Calculated properties

As measured, AgScSe2 (orthorhombic, AgErSe2 type, P212121) has a density of 5.33 g/cm³ (X-ray density). According to r2SCAN, monoclinic AgScSe2 (P2_1/m) has a density of 4.92 g/cm³ and an energy of cohesion of 4.21 eV per atom. According to r2SCAN, tetragonal Mn3Rh4Sb (I4/mmm) has a density of 9.87 g/cm³, an energy of cohesion of 4.78 eV per atom and a DOS at E_F of 0.201 per eV per atom.